{"compound": "CsRbLu2Se4", "space_group": "C2/m", "method": "PET-OMat-S (machine-learned potential)", "shear modulus (Hill average) [GPa]": 22.00, "Young's modulus (Hill average) [GPa]": 54.89}